Simulation summary

| formula | case | functional | remark | result |
|---|---|---|---|---|
| orthorhombic Pmc2₁ MgZnO2 with F at 1.3×10²¹ cm⁻³ on 3.12% of O sites | ordered alloy, periodic array of neutral dopants, site beside 2 Mg and 2 Zn, at the undoped r2SCAN lattice, site symmetry m, no spin-orbit coupling | LAK on r²SCAN geometries | not checked against measurements; another form is close in energy, and other methods may prefer it | E_F relative to the CB edge (undoped host, rigid bands, equal number of added electrons) 1.084 eV; rigid-band density of states at the Fermi level of the undoped host at the same electron concentration 2.3e+21 per eV per cm³ |
| rutile GeO2 (P42/mnm) with F/(F+O) = 1.04% (7.5×10²⁰ cm⁻³) | periodic array of neutral dopants, at the undoped r2SCAN lattice, no spin-orbit coupling | LAK on r²SCAN geometries | not checked against measurements | E_F relative to the CB edge (undoped host, rigid bands, equal number of added electrons) 0.874 eV; rigid-band density of states at the Fermi level of the undoped host at the same electron concentration 1.6e+21 per eV per cm³ |
| MgZnO2 (Pmc21) with W on 3.12% of the Mg sites (6.6×10²⁰ cm⁻³) | ordered alloy, periodic array of neutral dopants, at the undoped r2SCAN lattice, site symmetry m, no spin-orbit coupling | TASK on r²SCAN geometries | not checked against measurements; another form is close in energy, and other methods may prefer it | E_F relative to the CB edge (undoped host, rigid bands, equal number of added electrons) 0.687 eV; rigid-band density of states at the Fermi level of the undoped host at the same electron concentration 1.6e+21 per eV per cm³ |
| InAlP2 (P-4m2) with 6.25% S substitution for P (1.4×10²¹ cm⁻³) | ordered alloy, periodic array of neutral dopants, at the undoped r2SCAN lattice, no spin-orbit coupling | TASK on r²SCAN geometries | not checked against measurements; the Fermi level is uncertain; the sampled k-points may miss some valleys | E_F − E_CBM 0.274 eV |